| Compound | Case | Method | Remark | lg of the uptake rate on TiN(100) relative to that on Al2O3, at 150 °C |
|---|---|---|---|---|
| bare TiN(100) against amorphous Al2O3 terminated by 7.2 OH per nm² | initial uptake of bis(ethylbenzene)molybdenum with no inhibitor, precursor at 10 Pa | transition-state theory on rev-vdW-DF2//r²SCAN+rVV10 (no better than guessing on published processes) | this method missed its lab check on sticking probabilities; first steps on ideal surfaces, not a film's selectivity; one patch of a glass that a learned potential made; the slab has a lower form; this approach missed its lab check on selectivity; uptake on Al2O3 may be too low; uptake on TiN(100) may be too high | 5.6 |